Computed values

Calculations on ordered ZnTe0.125Se0.875 (No. 216) with r2SCAN meta-GGA yield a mean αL (1000 K) of 8.9 ×10⁻⁶ K⁻¹ and a mean αL (1300 K) of 8.9 ×10⁻⁶ K⁻¹.

With r2SCAN meta-GGA, we obtain for AuSb2 (Pa-3) a mean αL (100 K) of 8.5 ×10⁻⁶ K⁻¹, a mean αL (200 K) of 10.3 ×10⁻⁶ K⁻¹, a mean αL (300 K) of 10.7 ×10⁻⁶ K⁻¹, a mean αL (400 K) of 10.8 ×10⁻⁶ K⁻¹, a mean αL (500 K) of 10.9 ×10⁻⁶ K⁻¹ and a mean αL (700 K) of 11.1 ×10⁻⁶ K⁻¹.

With r2SCAN meta-GGA, we obtain for Hf3GeO8 (No. 215) a mean αL (1000 K) of 7.8 ×10⁻⁶ K⁻¹ and a mean αL (1300 K) of 7.9 ×10⁻⁶ K⁻¹.

With r2SCAN meta-GGA, we obtain for CaTa4O11 (No. 182) a mean αL (100 K) of 1.9 ×10⁻⁶ K⁻¹, a mean αL (200 K) of 3.4 ×10⁻⁶ K⁻¹, a mean αL (300 K) of 4.4 ×10⁻⁶ K⁻¹, a mean αL (400 K) of 5.0 ×10⁻⁶ K⁻¹, a mean αL (500 K) of 5.3 ×10⁻⁶ K⁻¹ and a mean αL (700 K) of 5.7 ×10⁻⁶ K⁻¹.

Calculations on Sr2MnGe2O7 (No. 113) with r2SCAN+U yield a mean αL (1000 K) of 14.2 ×10⁻⁶ K⁻¹.

Calculations on Co2MnAl (No. 225) with r2SCAN meta-GGA yield a mean αL (100 K) of 4.8 ×10⁻⁶ K⁻¹, a mean αL (200 K) of 9.2 ×10⁻⁶ K⁻¹, a mean αL (300 K) of 10.8 ×10⁻⁶ K⁻¹, a mean αL (400 K) of 11.5 ×10⁻⁶ K⁻¹, a mean αL (500 K) of 12.0 ×10⁻⁶ K⁻¹ and a mean αL (700 K) of 12.6 ×10⁻⁶ K⁻¹.

Calculations on Ti4ON3 (Pm-3m) with r2SCAN meta-GGA yield a mean αL (100 K) of 3.0 ×10⁻⁶ K⁻¹, a mean αL (200 K) of 6.3 ×10⁻⁶ K⁻¹, a mean αL (300 K) of 8.0 ×10⁻⁶ K⁻¹, a mean αL (400 K) of 8.9 ×10⁻⁶ K⁻¹, a mean αL (500 K) of 9.4 ×10⁻⁶ K⁻¹ and a mean αL (700 K) of 10.0 ×10⁻⁶ K⁻¹.

With r2SCAN meta-GGA, we obtain for SrAu3In3 (No. 59) a mean αL (100 K) of 15.8 ×10⁻⁶ K⁻¹, a mean αL (200 K) of 17.7 ×10⁻⁶ K⁻¹, a mean αL (300 K) of 18.2 ×10⁻⁶ K⁻¹, a mean αL (400 K) of 18.3 ×10⁻⁶ K⁻¹, a mean αL (500 K) of 18.4 ×10⁻⁶ K⁻¹ and a mean αL (700 K) of 18.5 ×10⁻⁶ K⁻¹.